DFT results

When the (001) surface of La3Bi2Te [Immm] (13.8 Å film) is calculated with r2SCAN+D3(BJ)-ATM+SOC (remark: doubtful: it includes the strain energy of another functional's geometry), the E_surf is 1.14 J/m2.
We ran DFT-PBEsol on the (111) surface of Rh3Ni [Pm-3m] (10.7 Å film) and found that its average nearest-neighbor distance is 2.595 Å, its z_max − z_min of the slab's atomic positions is 8.532 Å and its smallest interatomic separation is 2.568 Å.
We ran DFT-r2SCAN on a neutral Ir-on-Al antisite defect (11-fold site) in Hf-Ir-Al compound HfIrAl5 [P4/mmm, tetragonal] (56-atom supercell, referenced to the pure elements) and found that its defect formation enthalpy ΔH_f is -0.35 eV.
When a neutral In vacancy defect in Ti-In-Bi compound Ti6InBi [Pm-3, cubic] (cell size N_atoms = 32) is calculated with r2SCAN+D3(BJ)-ATM, the average DOS within approximately ±0.4 eV of the Fermi level is 1.450 states/eV per atom.
When a neutral Ga vacancy defect in gallium aluminum arsenide (GaAl2As3) [Cmc21, orthorhombic] (cell size N_atoms = 72) is calculated with DFT-r2SCAN (remark: doubtful: the moment doesn't fit the electron count, so bands are partly filled on this k-mesh), the theoretical widest band gap in the vicinity of the Fermi level is 1.254 eV and the theoretical occupied-unoccupied gap is 0.000 eV.
We ran DFT-HSE06 on a Zn atom occupying a Ni lattice site in Mg-Sc-Ni compound MgScNi4 [F-43m, cubic] (1 of 16 replaced) and found that its average DOS within approximately ±0.4 eV of the Fermi level is 0.413 states/eV per atom.
We ran r2SCAN+D3(BJ) on MoVS3Se [Pm, monoclinic] and found that its average layer spacing d_avg is 6.131 Å.
When the Sc-Zr-Co compound Sc2ZrCo3 [P4/mmm, tetragonal] is calculated with DFT-r2SCAN, the atomic volume is 15.9 Å3/atom.
We ran DFT-PBEsol on a Mn atom occupying a Lu lattice site in M-type lutetium orthotantalate (1 of 4 replaced) and found that its substitution energy E_sub is 6.63 eV.
When the (0 1 0) face of cobalt nickel selenide (CoNi2Se4) [C2/m, monoclinic] (5.4 Å slab) is calculated with DFT-r2SCAN, the average DOS within approximately ±0.2 eV of the Fermi level is 0.276 states/eV per atom.
When yttrium palladium platinum silicide (Y2Pd2Pt4Si) [C2/m, monoclinic] is calculated with PBEsol+DMFT, the largest paramagnetic-state d-shell local moment at long times is 0.014 Bohr magnetons, the highest instantaneous on-site magnetic moment of the d electrons is 0.725 Bohr magnetons and the quasi-particle mass in units of the bare band mass is 1.004.
When the (001) surface of Ca2PtAs2 [C2/m] (9.6 Å film) is calculated with DFT (LDA), the theoretical bandgap is 0.00 eV.